{"formula": "interstitial carbon close to the interface of nitridated SiO₂ on the polar faces of 4H-SiC", "case": "0.4 Å into the 4H-SiC from interface 1, the Si face, (0001), of 4H-SiC against nitrided SiO2, bonded to 4 Si at charge +2, bonded to 4 Si at charge -2", "xc": "DFT-HSE06", "remark": "one site in one model; the defect moves or rebonds away from this site; this method missed its lab check; includes rebonding", "vertical -2 → -1 trap level referenced to the VBM of 4H-SiC [eV]": 1.98, "reorganization energy in the final charge state, q = -2 → -1 [eV]": 0.79, "ΔQ (-1/-2) [amu^½ Å]": 2.6}
{"formula": "CoSi", "sg": "P213", "case": "interstitial He, most stable site, He taken from He gas", "xc": "r2SCAN+rVV10 on rescaled r2SCAN geometries", "remark": "not checked against measurements", "dissolution energy neglecting zero-point vibrations [eV]": 6.07, "energy of dissolution (r2SCAN ZPVE included) [eV]": 6.18}
{"formula": "5-atom Sn cluster adsorbed on Si(111) whose top Si atoms each carry one CH₃", "case": "most stable structure that is 3D or stands on the surface", "xc": "r2SCAN+rVV10", "shortest Sn-Sn bond length in the cluster [Å]": 2.80, "closest contact with a surface H atom [Å]": 3.13, "cluster charge by Bader (QTAIM) partitioning [e]": 0.05, "total Hirshfeld spin moment of the cluster [μB]": 0.0, "cluster–support adhesion energy, E_adh (gas-phase cluster fixed in the adsorbed geometry as reference, positive for binding) [eV]": 0.47}
{"formula": "amorphous multicomponent oxide with In, Ga and Zn cations in a mole ratio of 2:1:3", "case": "12 O atoms (those within 4 Å of the defect) at an O vacancy (charge +2; the missing O was bonded to 1 In and 3 Zn; nearest metals Zn at 1.9 Å, Zn at 2.1 Å, In at 2.5 Å, Zn at 2.6 Å and Zn at 3.1 Å)", "xc": "DFT-r2SCAN", "remark": "not checked against measurements; a learned potential made the glass; without the cell's charged background, about 0.2 eV higher per unit of positive charge", "mean initial-state ΔEB(O 1s) relative to the same atoms with no defect [eV]": 0.05}
{"formula": "m-HfO₂", "case": "tungsten interstitial, total magnetic moment 0 μB for q = +2 and 1 μB for q = +1", "xc": "DFT-HSE06", "remark": "such energies were too low in their lab check", "Eem^vert (e⁻ capture, initial q = +2) [eV]": 0.42, "vertical photoionisation energy for electron release from charge state +1 [eV]": 3.10}
{"formula": "sapphire (Al₂O₃)", "case": "molybdenum interstitial, total magnetic moment 2 μB for q = +2 and 1 μB for q = +1", "xc": "HISS", "remark": "such barriers missed their lab check, and real ones can be far lower", "Marcus activation energy for electron capture by the defect in charge state +2 [eV]": 1.26}
{"formula": "O_i near the a-Al₂O₃/a-InGaZnO₄ interface", "case": "4.1 Å into the amorphous InGaZnO4 from interface 2, bonded to 1 Ga + 1 O + 1 Zn at charge 0, bonded to 1 Al + 2 In + 1 Zn at charge -2, Fermi level at the VBM of amorphous InGaZnO4, against O2 molecules", "xc": "HISS", "remark": "one site in one model; includes a wider rearrangement of the stack; not converged with the cell's size; its depth differs with its charge; not checked against measurements", "formation energy of the -2 charge state [eV]": 4.86}
{"formula": "amorphous Ga-Zn oxide (Ga:Zn = 1:2)", "case": "Ga atom (bonded to 4 O at 1.81 to 1.92 Å), defect-free, quenched sample 7", "xc": "HSE06 on r2SCAN geometries", "remark": "such values missed their lab check; a learned potential made the glass", "quadrupole interaction constant C_Q of the ⁷¹Ga nucleus [MHz]": -18.5}
{"formula": "O monovacancy close to the am-SiO₂/beta-Ga₂O₃(-201) heterointerface", "case": "1.0 Å into the β-Ga2O3 from interface 1, total charge +2, reaction: H in the O vacancy + H on a nearby anion → the vacancy + H2", "xc": "DFT-r2SCAN", "remark": "one path at one site in one model; not checked against measurements", "forward activation energy [eV]": 1.37, "Ea,rev [eV]": 1.29, "reaction energy (negative = exothermic) [eV]": 0.07}
{"formula": "4H-SiC", "sg": "P63mc", "case": "P on C's site next to interstitial H, on the quasi-cubic site of C, net spin 1 μB at charge +1 and 0 μB at charge 0, in a metastable form at charge +1", "xc": "HSE06 + one-dimensional multiphonon theory", "remark": "one charge is never the lowest (negative U); other routes probably dominate; such values missed their lab check badly, and real capture can be far faster", "electron-capture cross section of the +1 charge state at room temperature, direct multiphonon process [cm²]": 7e-22, "electron-capture cross section of the +1 charge state at 150 K, direct multiphonon process [cm²]": 4.1e-22, "electron-capture cross section of the +1 charge state at 450 K, direct multiphonon process [cm²]": 2.9e-21, "Cn (300 K, direct multiphonon capture, defect charge q = +1 before capture) [cm³/s]": 1.4e-14, "Eσ for electron capture near 300 K, initial charge state q = +1 [eV]": 0.06}
{"formula": "Ga₂O₃ (amorphous)", "case": "reaction Ga-O + H2S → Ga-SH + H-O of one molecule with one Ga-O bond, one bond selected for low TS and product energies, r = 1.79 Å, CN(attacked Ga) = 4 O, CN(leaving O) = 2 Ga, angle at the leaving atom 103°", "xc": "PBE0-D3(BJ) on r2SCAN+rVV10 geometries", "remark": "the same calculation in r2SCAN+rVV10 missed its lab check on reaction energies; a learned potential made the glass; other bonds change too; the search is unsure in glasses with a metal; the molecule falls apart with next to no barrier; the attacked bond doesn't fully break", "reaction energy ΔE referenced to the isolated molecule and the bare glass, negative if favorable [eV]": -1.15}
{"formula": "amorphous In-Zn oxide (In:Zn = 1:2)", "case": "In atom (bonded to 6 O; to 5 O without the defect; 2.49 Å from the defect) at interstitial H (charge +1; as a hydroxyl; nearest metals In at 2.5 Å, In at 2.5 Å, In at 2.6 Å, In at 2.7 Å and In at 3.5 Å)", "xc": "HSE06 on r2SCAN geometries", "remark": "such values missed their lab check, which had only other elements; a learned potential made the glass; includes a lasting rearrangement of the glass", "nuclear quadrupole interaction constant C_Q(¹¹⁵In) [MHz]": -195}
{"formula": "GaAs", "case": "arsenic-on-gallium antisite adjacent to a tellurium atom occupying an arsenic lattice site, charge +1, atom: Te with 3 Ga at 2.64 Å, part of the defect", "xc": "PBEsol ΔSCF on r2SCAN geometries", "remark": "such values missed their lab check, which had only other elements; one k-point can split like atoms by about 0.3 eV", "Te 3d core-level binding energy shift relative to substitutional Te on the As site in charge state +1 [eV]": -0.49}
{"formula": "α-cristobalite SiO2(101) with 4.9 NH2 per nm²", "case": "etch step (*O)3Si(NH2) + HF(g) → (*O)2SiF(NH2) + *OH (HF breaking the Si-O back bond), 1.63 nm² cell", "xc": "r2SCAN+rVV10", "remark": "the surface is metastable, as it has a lower form", "HOMO level of the slab before the etch step (E_vac = 0) [eV]": -5.93, "lowest unoccupied level of the slab relative to the vacuum level before reaction [eV]": -0.49, "change in surface-normal dipole per cell with products adsorbed vs. the pre-reaction surface (outward positive) [e Å]": -0.05}
{"formula": "third transition state in the aqueous oxidation of the Ge-Si bond of Ge(SiH3)(OH)2-SiH3 (a cluster model of SiGe) by H2O2 with H3O⁺", "case": "3 further explicit waters, etchant at 1 mol/L, its parts already together, multistep oxidation; at this point: 2 Ge-O bonds form, O-O breaks and 2 H transfers", "xc": "ωB97M-V/SMD//B3LYP-D4", "Wiberg bond index of the Ge–Si bond to the leaving group": 0.12, "IAO-derived charge of the germanium center [e]": 0.53, "IAO partial charge of the leaving silicon atom [e]": 0.96, "WBI(Ge–O, forming)": 0.37}
{"formula": "NiAl", "sg": "Pm-3m, #221", "case": "relaxed [100] tensile loading at a fixed hydrostatic pressure of −2 GPa, stress and strain measured from equilibrium at that pressure", "xc": "DFT-r2SCAN", "volume change at 1% tensile strain [%]": 0.2, "volume change at 2.5% tensile strain [%]": 0.5, "volume change at 5% tensile strain [%]": 1.0, "volume change at 7.5% tensile strain [%]": 1.5, "volume change at 10% tensile strain [%]": 1.9, "volume change at 12.5% tensile strain [%]": 2.3}
{"formula": "SiH3(NiPr2) adsorbed on Ge(100)-(2×1), with one OH and one H on each dimer, and every OH on the same side of the row", "case": "coverage 0.78 per nm², intact", "xc": "r2SCAN+rVV10", "remark": "not checked against measurements; at best metastable, as a reacted form is lower in r2SCAN+rVV10", "electronic adsorption energy ΔE_ads, exothermic negative [eV]": -0.76}
{"formula": "GaN", "case": "copper atom occupying a gallium lattice site, charge -2, atom: N with 3 Ga at 1.88 Å and 1 Cu at 2.08 Å, 2.1 Å from the defect", "xc": "PBEsol ΔSCF on r2SCAN geometries", "remark": "such values missed their lab check", "binding-energy shift of the N 1s photoemission peak from its position in the defect-free material [eV]": -1.51}
{"formula": "gaseous HfCl2(OEt)", "case": "name: dichloro(ethoxo)hafnium", "xc": "binary-encounter-Bethe (BEB) theory on G0W0 levels//ωB97X-D3(BJ)", "remark": "not checked against measurements", "Maxwellian electron-impact ionization rate coefficient at Te = 2 eV [m³/s]": 7e-16, "Maxwellian electron-impact ionization rate coefficient at Te = 3 eV [m³/s]": 4.7e-15, "Maxwellian electron-impact ionization rate coefficient at Te = 5 eV [m³/s]": 2.8e-14, "Maxwellian electron-impact ionization rate coefficient at Te = 10 eV [m³/s]": 1.4e-13}
{"formula": "bare w-ZnO(10-10)", "case": "ordered monolayer of the carboxylic acid C7H6O2 (R-COOH → RCOO* + H*, R = phenyl, H* on a surface anion)", "xc": "r2SCAN+rVV10 on rev-vdW-DF2 geometries", "remark": "not checked against measurements; a small difference, which magnifies errors", "differential reaction energy per molecule from 2.39 to 2.98 molecules/nm² (negative = favorable) [eV]": -3.1, "differential reaction energy per molecule from 2.98 to 3.98 molecules/nm² (negative = favorable) [eV]": -1.6}
{"formula": "the reaction CH3C(CH3)NCH* → CH3C(CH2)NCH* + H* on Ni/Si-terminated NiSi(010) (axes b < a < c)", "xc": "harmonic transition-state theory on optB88-vdW//rev-vdW-DF2", "remark": "the same calculation in rev-vdW-DF2 missed its lab check on barriers", "log10(k1/s⁻¹), forward step, T = 200 °C": 5.4, "log10(k1/s⁻¹), forward step, T = 300 °C": 6.8, "log10(k1/s⁻¹), forward step, T = 400 °C": 7.8, "log10 of the reverse reaction rate per site in s⁻¹ at unit coverages and 300 °C": 4.3}
{"formula": "rutile (TiO₂)", "case": "iridium atom occupying a titanium lattice site, charge +3, spin 1, about D2h symmetry, nucleus: Ti with 6 O at 1.84 to 2.10 Å, 3.08 Å from the atom with the most spin, mean of 2 alike", "xc": "r2SCAN on HSE06 geometries", "remark": "the ground state is unsure", "spin-up minus spin-down electron count in the atom's Voronoi cell [electrons]": 0.006}
{"formula": "the reaction IrO(Cp)* → IrO* + (Cp)* on Ir(100)", "xc": "rev-vdW-DF2", "remark": "this method missed its lab check; an adsorbate's ring lies on the surface, and has nearly left its metal", "barrier height from the adsorbed reactant to the transition state [eV]": 0.25}
{"formula": "isolated Rh adatom at the A-type step (square microfacet) of Os(0001)", "xc": "r2SCAN+rVV10", "remark": "this method missed its lab check on metal adatoms", "adsorption energy at the step foot, relative to the free atom (negative = bound) [eV]": -6.557}